Simulation summary

crystal  symmetry  theory  result  experiment
KAuPo₂  P4/mbm  r2SCAN+rVV10  density 7.87 g/cm³; energy above competing phases 42 meV/atom; cohesive energy 2.84 eV/atom  -
LiMgPdZn  F4̄3m  PBEsol  density 5.71 g/cm³; states at Fermi level 0.35 per eV per atom  -
lithium amide  P2/c  r2SCAN+rVV10  density 1.19 g/cm³; energy above competing phases 19 meV/atom; cohesive energy 3.34 eV/atom  LiNH2 (I-4): density 1.178 g/cm³ (290.65 K)
GeH  P63/mmc  vdW-DF3-opt2  density 2.88 g/cm³; energy above competing phases 143 meV/atom  -
Tc2BeSi2  I4/mmm  r2SCAN  density 7.08 g/cm³; energy above competing phases 154 meV/atom; cohesive energy 5.50 eV/atom; states at Fermi level 0.79 per eV per atom  -
Rb₂Pd₃Se₄  Fmmm  r2SCAN+rVV10  density 5.65 g/cm³; energy above competing phases -57 meV/atom; cohesive energy 3.68 eV/atom  -
Y₃RuTe₂  P3̄m1  r2SCAN  density 6.21 g/cm³; cohesive energy 4.93 eV/atom; states at Fermi level 0.462 per eV per atom  -
In₅Sb  Cmmm  r2SCAN+rVV10  density 7.10 g/cm³; cohesive energy 2.68 eV/atom; states at Fermi level 0.454 per eV per atom  -
Tl4As2O7  P-3m1  r2SCAN  density 7.63 g/cm³; energy above competing phases 16 meV/atom; cohesive energy 3.81 eV/atom  -
Y₂CI  P6₃/mmc  r2SCAN  density 5.79 g/cm³; energy above competing phases -26 meV/atom; cohesive energy 5.21 eV/atom; states at Fermi level 0.57 per eV per atom  -
arsenopyrite-type FeSbS  -  r2SCAN  density 7.06 g/cm³; energy above competing phases 114 meV/atom; cohesive energy 3.64 eV/atom  density 6.978 g/cm³ (gudmundite, 298 K, X-ray diffraction)
Bi₂Pd₂O₇  Fd3̄m  r2SCAN  density 8.81 g/cm³; cohesive energy 3.84 eV/atom  -